Compound; Case; Method; Remark; Result
adsorbed-state dissociation Al(N(CH₃)₂)Cl₂* → AlCl₂* + N(CH₃)₂* on CoAl(110) terminated by both Al and Co; -; rev-vdW-DF2; this method puts whole depositions too far uphill; ΔE_rxn (species adsorbed separately) 0.25 eV
*Mo(NH)Br₃ → *Mo(HBr)NBr₂ on β-Mo₂N(001) (Mo/N termination); -; r2SCAN+rVV10//rev-vdW-DF2; "this method puts whole depositions too far uphill; the program warned about an electronic state; a bond is so stretched that an adsorbate may be little more than its pieces"; ΔE_rxn (species adsorbed separately) 2.15 eV
amorphous HfO2 with 6.7 OH per nm²; "reaction O-H* + HfCp(NMe2)3 → O-Hf(C5H5)(NMe2)2* + HNMe2 (HfCp(NMe2)3 = (cyclopentadienyl)tris(dimethylamido)hafnium) at a full inhibitor layer of butylamine (bound by BuNH2 + OH* → C4H10N* + H2O; 4.2 per nm²), less one molecule per cell,, 1.19 nm² cell"; rev-vdW-DF2//r2SCAN+rVV10; "not checked against measurements; a surface atom is drawn up, over an unknown barrier; one patch of a glass that a learned potential made"; reaction energy from the separated reactants to the adsorbed products 0.04 eV
surface dissociation step NiCl₂* + * → NiCl* + Cl* on Al/Ni-terminated NiAl(110); -; RPBE//rev-vdW-DF2; this method puts whole depositions too far uphill; ΔE_rxn (species adsorbed separately) 0.25 eV
elementary step CH₃CH₂OH* → CH₂CH₂OH* + H* on F-covered Ir(111) with 11.6 preadsorbed F atoms per nm²; lateral cell area: 1.03 nm²; RPBE//rev-vdW-DF2; not checked against measurements; ΔE_rxn (species adsorbed separately) 0.20 eV
surface reaction CHC_ads → CH_ads + C_ads at the Si-terminated (111) surface of CoSi₂; -; r2SCAN+rVV10//rev-vdW-DF2; "not checked against measurements; the surface itself rearranges"; ΔE_rxn (species adsorbed separately) 1.45 eV
reaction ScCp2Cl* → ScCpCl* + (Cp)* on Al/Sc-terminated Al3Sc(111); -; rev-vdW-DF2; this method puts whole depositions too far uphill; ΔE_rxn (species adsorbed separately) -0.80 eV
reaction HiPr-amd* → iPr-amd* + H* on Cu(111); HiPr-amd: N,N'-diisopropylacetamidine, iPr-amd: N,N'-diisopropylacetamidinate; r2SCAN+rVV10//rev-vdW-DF2; not checked against measurements; ΔE_rxn (species adsorbed separately) -0.04 eV
H-terminated Si₀.₅Ge₀.₅(100)-(2×1) surface with one H per dimer atom; etch step F2(g) → F (on a further Si) + F (on its neighbour Ge and the site's own Ge), with the surface's Ge-Ge (the named bond) parted (the first reaction of F2 near the Ge-Ge back bond of (*Ge)2(*SiH)GeH), A = 1.22 nm² per surface cell; ωB97M-V//r2SCAN+rVV10; "not checked against measurements; one random arrangement of the alloy"; energy change from the separated reactants to the product -5.20 eV
clean tungsten (110) surface; reaction HfCp(NMe2)3 → Hf(C5H5)(NMe2)2* + NMe2* (HfCp(NMe2)3 = (cyclopentadienyl)tris(dimethylamido)hafnium), slab cell with a surface area of 1.13 nm²; optB88-vdW//r2SCAN+rVV10; not checked against measurements; reaction energy with the products still adsorbed and the surface annealed, referenced to the separated reactants -3.53 eV
SiH₂N(C(CH₃)(NCH₃))(CH₃)* → SiHN(C(CH₃)(NCH₃))(CH₃)* + H* on the Ni-terminated δ-Ni₂Si(100) surface (b < a < c); -; RPBE//rev-vdW-DF2; not checked against measurements; ΔE_rxn (species adsorbed separately) -0.20 eV
Si(001)-(2×1)-H surface; "reaction H* + H* → H2(g) (recombinative desorption; both atoms leave one Ge atom) with both atoms from the first of two neighbouring top atoms that aren't dimerised (GeH-H and GeH-H), lateral cell area of 2.36 nm²"; rev-vdW-DF2//r2SCAN+rVV10; not checked against measurements; "net reaction energy to the desorbed, separated products 0.67 eV; reaction energy, final state = products on the surface before desorption 0.89 eV"
TiNBr₃* → TiBr₃* + N* on TiN(100) (N/Ti-terminated); -; optB88-vdW//rev-vdW-DF2; this method puts whole depositions too far uphill; ΔE_rxn (species adsorbed separately) 2.58 eV
amorphous SiO₂ surface bearing 4.1 OH groups per nm²; reaction O-H* + HfCp(OMe)3 → O-Hf(OMe)3* + CpH (HfCp(OMe)3 = (cyclopentadienyl)trimethoxohafnium), slab cell with a surface area of 1.45 nm²; r2SCAN+rVV10; "not checked against measurements; one patch of a glass that a learned potential made; the reference surface relaxed to a lower form; the slab has a lower form"; "reaction energy from the separated reactants to the adsorbed products -1.71 eV; reaction energy to the fully separated products, referenced to the separated reactants -0.88 eV; energy required to desorb the gaseous product 0.83 eV"
the reaction Al(CH3)(Cp)* → Al(CH3)* + (Cp)* on Al-terminated γ-TiAl(110); -; rev-vdW-DF2; this method puts whole depositions too far uphill; ΔE_rxn (species adsorbed separately) -0.22 eV
decomposition of surface-bound CH₃C(CH₂)(CH₃)N to surface-bound CH₃C(CH₂)CH₃ and nitrogen adatom on Mo(111); -; optB88-vdW//rev-vdW-DF2; not checked against measurements; ΔE_rxn (species adsorbed separately) -0.60 eV
fluorine-doped silicate glass (SiOF) with 7 at% F (Si₃₆F₈O₆₈ supercell); reaction Si-O + HF → Si-F + H-O of one molecule with one Si-O bond, site selected for a low-lying product state, Si–O distance 1.63 Å, first shell of 4 O for the attacked Si and 2 Si for the leaving O, Si–O–Si = 123°; r2SCAN+rVV10; "this method missed its lab check on reaction energies; the glass is a bond-switching model"; reaction energy ΔE referenced to the isolated molecule and the bare glass, negative if favorable -0.70 eV
the reaction Al(CH3CH(CH2)CH3)3Cl* → Al(CH3CH(CH2)CH3)3* + Cl* on Al-terminated θ-CuAl2(001); -; RPBE//rev-vdW-DF2; this method puts whole depositions too far uphill; ΔE_rxn (species adsorbed separately) 0.13 eV
amorphous Si₃N₄ surface with 4.3 NH₂ nm⁻² and 4.3 NH nm⁻²; "reaction N-H* + MoCl5 → N-MoCl4* + HCl at a full inhibitor layer of acetylacetone (enol) (bound by Hacac + NH2* → C5H7O2* + NH3; 3.4 per nm²), less one molecule per cell,, slab cell with a surface area of 1.16 nm²"; rev-vdW-DF2//r2SCAN+rVV10; "not checked against measurements; its edge-sharing tetrahedra may be unusually reactive; one patch of a glass that a learned potential made; the slab has a lower form"; reaction energy to the fully separated products, referenced to the separated reactants -0.21 eV
Ti(CH₂)(CH₃)* → Ti(CH₃)* + CH₂* on Al-terminated Al₃Ti(110); -; rev-vdW-DF2; this method puts whole depositions too far uphill; ΔE_rxn (species adsorbed separately) 0.55 eV
loss of one H atom from adsorbed SiHI to the surface, forming SiI* and H*, on Si-terminated Mo₃Si(110); -; optB88-vdW//rev-vdW-DF2; not checked against measurements; ΔE_rxn (species adsorbed separately) 0.33 eV
dissociative step AlH → Al + H with all species adsorbed on Al/Ir-terminated IrAl(110); -; r2SCAN+rVV10//rev-vdW-DF2; this method puts whole depositions too far uphill; ΔE_rxn (species adsorbed separately) -0.11 eV
otherwise clean GaAs(111)A-2×2; reaction H* + H* → H2(g) (recombinative desorption) at two bonded surface atoms (Ga-H and As-H), 1.66 nm² cell; rev-vdW-DF2//r2SCAN+rVV10; not checked against measurements; "net reaction energy to the desorbed, separated products -0.33 eV; reaction energy, final state = products on the surface before desorption -0.37 eV; energy of desorption of the gaseous product 0.04 eV"
amorphous Al₂O₃ surface bearing 7.2 OH groups per nm²; reaction Si(nPr)Cl3 → SiC3H7Cl2* + Cl* (Si(nPr)Cl3 = trichloro(propyl)silane), slab cell with a surface area of 1.11 nm²; r2SCAN+rVV10; "not checked against measurements; one patch of a glass that a learned potential made; other bonds change too; the slab has a lower form"; reaction energy with the products still adsorbed and the surface annealed, referenced to the separated reactants -1.58 eV
reaction Rh(acac)(cod)* → Rh(CH3C(O)CHC(CH2)O)(cod)* + H* on Rh(211); acac: acetylacetonate, cod: 1,5-cyclooctadiene; r2SCAN+rVV10//rev-vdW-DF2; "this method puts whole depositions too far uphill; the slab's lower magnetic state isn't used"; ΔE_rxn (species adsorbed separately) -1.24 eV
elementary step MoCl₂(ads) + H(ads) → MoCl(ads) + HCl(ads) on tetragonal MoSi₂(112) with Si termination; -; r2SCAN+rVV10//rev-vdW-DF2; this method puts whole depositions too far uphill; ΔE_rxn (species adsorbed separately) 1.81 eV
reaction Ni(iPr-dad)2* → Ni(CH3CH(CH3)NCHCNCH(CH3)CH3)(iPr-dad)* + H* on Si-terminated NiSi2(111); iPr-dad: 1,4-diisopropyl-1,4-diazabutadiene; optB88-vdW//rev-vdW-DF2; this method puts whole depositions too far uphill; ΔE_rxn (species adsorbed separately) -2.08 eV
chlorine transfer from adsorbed SiCl₂N(C(CH₃)(NCH₃))(CH₃) to the Co/Si-terminated CoSi(100) surface leaving adsorbed SiClN(C(CH₃)(NCH₃))(CH₃); -; optB88-vdW//rev-vdW-DF2; not checked against measurements; ΔE_rxn (species adsorbed separately) 0.57 eV
reaction SiFI* → SiF* + I* on Ru/Si-terminated CsCl-type RuSi(110); -; optB88-vdW//rev-vdW-DF2; not checked against measurements; ΔE_rxn (species adsorbed separately) -0.26 eV
splitting of SiH₃OC(CH₃)(CHC(CH₃)(O))* on Ni(111) into co-product adsorbates acetylacetonate (acac*) and SiH₃*; acac: acetylacetonate; optB88-vdW//rev-vdW-DF2; "not checked against measurements; a lower, chelated state may have been missed"; ΔE_rxn (species adsorbed separately) -1.44 eV
surface reaction CH₃CH₂I_ads → CH₂CH₂I_ads + H_ads on Ru(0001) with 5.9 × 10¹⁴ cm⁻² of preadsorbed CH₃; lateral cell area: 1.02 nm²; rev-vdW-DF2; "not checked against measurements; an adsorbed state may be short-lived"; ΔE_rxn (species adsorbed separately) 0.21 eV
decomposition of surface-bound CHCHCH₂O to surface-bound CCHCH₂O and hydrogen adatom on Co(0001); -; optB88-vdW//rev-vdW-DF2; not checked against measurements; ΔE_rxn (species adsorbed separately) -0.27 eV